First-principles data

RPBE predicts that a Ge dangling bond with mixed back-bonding (two Si, one Ge) near SiO2-covered relaxed Si0.25Ge0.75(001) (0.9 Å into the Si0.25Ge0.75 from interface 1, total charge 0, reaction: Ge• + H2O → Ge-OH + H) (remark: one path at one site in one model; the released atom ends up bonded, not free; not checked against measurements) has a formation energy of the initial state from the neutral dangling bond and gas-phase H2O of 0.35 eV and an energy of the transition state with respect to the neutral dangling bond plus free H2O of 1.28 eV.
RPBE predicts that a Ge dangling bond with mixed back-bonding (two Si, one Ge) near SiO2-covered relaxed Si0.75Ge0.25(001) (1.4 Å into the Si0.75Ge0.25 from interface 1, total charge 0, reaction: Ge• + H2O → Ge-OH + H) (remark: one path at one site in one model; the released atom ends up bonded, not free; not checked against measurements) has a formation energy of the initial state from the neutral dangling bond and gas-phase H2O of 0.88 eV.